When the gas-phase ligand exchange Rh(CH2CHCH2)3 + SiH3N(CH3)2 → Rh(CH2CHCH2)2(N(CH3)2) + SiH3CH2CHCH2 is calculated with ωB97X-D3(BJ), the Rh-N distance (new bond in the first product) is 1.98 Å, the Rh-N Mayer bond order (new bond in the first product) is 0.66, the Hirshfeld charge on the Rh in the first product is 0.40 e, the Si-C distance (new bond in the second product) is 1.88 Å, the Si-C Mayer bond order (new bond in the second product) is 1.03 and the Hirshfeld charge on the Si in the second product is 0.31 e.
When Ge-site Pd (PdGe) in GeSi₃ (P4̄m2) (chemically ordered alloy) is calculated with r2SCAN with HSE06 band edges (remark: less sure for a partly filled d or f shell; this method missed its lab check), the transition level above valence band (+1/0) is 0.24 eV and the transition level below conduction band (+1/0) is 0.68 eV.
When Ti-site Cu (CuTi) in anatase TiO₂ (charge -2, spin 1/2, about C2v symmetry, nucleus: Ti with 6 O at 1.83 to 2.02 Å, 2.99 Å from the atom with the most spin, mean of 4 alike) is calculated with PBEsol on HSE06 geometries (remark: not checked against measurements), the quadrupole coupling eQVzz/h of ⁴⁷Ti is -13.5 MHz.
When a surface Rh atom (bonded to 9 Rh, and to 2 C and Ru of the adsorbate; 0.3 Å above the adsorbate-free surface's top heavy atom) beside intact adsorbed Ru(EtCp)2 on Rh(111) (clean surface) (θ = 1.01 nm⁻²) is calculated with r2SCAN ΔSCF on r2SCAN+rVV10 geometries (remark: its lab check passed, but had no case like this; partly dissociated, with a bond stretched by over 18%), the core-level Rh 3d5/2 binding energy (from the Fermi level, calibrated to one measured line) is 307.07 eV, the core-level Rh 3d5/2 binding-energy shift (relative to the substrate's own line) is -0.15 eV, the initial-state part of the Rh 3d5/2 shift (relative to the substrate's own line) is -0.31 eV and the final-state (screening) part of the Rh 3d5/2 shift (relative to the substrate's own line) is 0.16 eV.
When the reaction Hf* + 4 F* + 4 Ga(NMe2)3(g) → Hf vacancy + Hf(NMe2)4(g) + 4 GaF(NMe2)2(g) at a top Hf atom (originally bonded to 6 F) on HfF₄(100) slab (simulation cell with a 1.52 nm² cross-section parallel to the surface) is calculated with HSE06-D3(BJ)//r2SCAN+rVV10 (remark: r2SCAN+rVV10 missed its lab check on which materials etch), the overall reaction energy per atom removed is 5.00 eV.
We ran ωB97M-V//ωB97X-D3(BJ) on the gas-phase dissociative ionization e⁻ + V(NEtMe)2 → V(NEtMe)⁺ (rearranged) + NEtMe + 2 e⁻ (remark: not checked against measurements) and found that its thermochemical threshold energy at 0 K is 9.05 eV.
We ran HSE06+rVV10 on r2SCAN+rVV10 geometries on one Cs atom on free-standing pristine monolayer 1H-MoTe2 (remark: not checked against measurements) and found that its barrier to pass through the sheet from where it lands is 6.67 eV and its barrier to pass through the sheet from its deepest site is 6.71 eV.
We ran DFT-PBEsol on Zr substituting for Ni at the Σ5 (310)[001] symmetric tilt grain boundary in CsCl-type NiAl (one solute atom per 0.78 nm²) (remark: not checked against measurements) and found that its Rice-Wang change in the work of separation per solute atom (negative if embrittling) (solute at its most stable site on either fracture surface) is -0.58 eV.
We ran ωB97M-V//ωB97X-D3(BJ) on the gas-phase dissociation MnI3⁺ (rearranged) → MnI2⁺ + I (remark: not checked against measurements; includes a large, rough spin-orbit shift; spin-contaminated) and found that its dissociation energy at 0 K is 1.66 eV.
We ran B2GP-PLYP-D3(BJ)//ωB97X-D3(BJ) on free-electron attachment to gas-phase Al(OSiH₃) producing the atomic aluminum anion and neutral SiH₃O (remark: not checked against measurements) and found that its thermochemical threshold energy at 0 K is 5.69 eV.
We ran transition-state theory on r2SCAN+rVV10 on the reaction MoO2Cl2 → MoO2Cl* + Cl* at a full inhibitor layer of butanethiol (bound by BuSH + OH* → C4H9S* + H2O; 3.3 per nm²), less one molecule per cell, on amorphous HfO₂ with 6.7×10¹⁴ OH/cm² (1.19 nm² supercell, gas pressure 10 Pa) (remark: not checked against measurements; from a constrained structure, not a true saddle; in the adsorbed product the ligand only bridges to the surface; one patch of a glass that a learned potential made; the product can fall back, so it assumes a further step that takes 1 s; with estimated vibrations) and found that its log10 of the net rate per site in s⁻¹, ignoring competing reactions (250 °C) is -1.9, its log10 of the net rate per site in s⁻¹, ignoring competing reactions (400 °C) is -4.5 and its log10 of the net rate per site in s⁻¹, ignoring competing reactions (550 °C) is -6.2.
We ran DFT-HSE06 on the complex formed by N-site P and a H interstitial (P_N–Hᵢ) in GaN (energetically preferred configuration in each charge state) (remark: not checked against measurements) and found that its relaxation volume (charge -1, Fermi level at the valence band top) is 18.3 Å³, its relaxation volume (charge -1, Fermi level at the conduction band bottom) is 12.2 Å³, its slope of the formation energy with tensile biaxial strain in the (001) plane (charge -1, Fermi level at the valence band top) is -285 meV/%, its slope of the formation energy with tensile strain under uniaxial stress along [100] (charge -1, Fermi level at the valence band top, minimum over orientations) is -99 meV/% and its slope of the formation energy with tensile strain under uniaxial stress along [100] (charge -1, Fermi level at the valence band top, maximum over orientations) is -96 meV/%.